DFT results

MgZnCdO3 in P1, triclinic by PBEsol => volume per atom 13 Å3/atom
Ni6Ge2Si in P-62m, hexagonal, +1% (0001) biaxial strain by PBEsol => volume per atom 11 Å3/atom